At the BLYP level, Bi2YS4I (C2/m, #12) shows an effective mass of electrons of 0.19 m0.

According to revTPSS, ZrO2 (Pnma, #62) (at the lattice parameters of TiO2) has an effective mass of electrons of 1.31 m0.

At the rVV10 level, CH3F2NOS (P-1) (at 2 GPa) shows an effective mass of electrons of 1.29 m0.

At the SOGGA level, Rb2KAg3Bi2 (R-3m, #166) shows an effective mass of electrons of 0.26 m0.

According to rVV10, C2H6Hg (P21/c, #14) (under 1.5 GPa pressure) has an effective mass of electrons of 0.77 m0.

At the optB88-vdW level, C12O12Ru4S4 (I-43m) (at 4.5 GPa) shows an effective mass of electrons of 2.58 m0.

At the r²SCAN level, In2GaAlN4 (Imm2, #44) (+1% isotropic strain within the (001) plane) shows an effective mass of electrons of 0.15 m0.

At the r2SCAN+rVV10 level, Nb2O5 (Pmma, #51) (+2% isotropic strain within the (001) plane) shows an effective mass of electrons of 0.55 m0. When Nb2O5 (α) is measured, the electron mass is 4 m_e (oxygen-deficient, n-type, Seebeck effect).

At the r²SCAN level, Rb3TaS4 (I-43m) (on the lattice of Rb3TaSe4) shows an effective mass of electrons of 0.95 m0.

At the WC level, RbBaRhF6 (F-43m, #216) shows an effective mass of electrons of 2.01 m0.

According to PBEsol, TlMgSbBr6 (P312, #149) has an effective mass of electrons of 1.01 m0.

At the r2SCAN+rVV10 level, C10H8BrSb3O2 (P21/m, #11) (remark: doubtful) shows an effective mass of electrons of 1.97 m0.